Q: What does HSE06 hybrid DFT give for Tl2TeSe4 [Cmcm, No. 63]?
A: The theoretical least direct gap is 0.92 eV and the theoretical band gap with spin-orbit coupling is 0.72 eV.

Q: What does HSE06 hybrid DFT give for the lutetium silver bromide LuAgBr4 [P2/c, No. 13]?
A: The theoretical least direct gap is 4.32 eV.

Q: What does HSE06 hybrid DFT give for the potassium zinc arsenide K4ZnAs2 [R-3m, No. 166]?
A: The theoretical least direct gap is 1.39 eV, the density is 2.38 g/cm³ and the energy above competing phases is -63 meV/atom.

Q: What does HSE06 hybrid DFT give for the lithium strontium arsenide LiSrAs [P-6m2, No. 187]?
A: The theoretical least direct gap is 1.50 eV.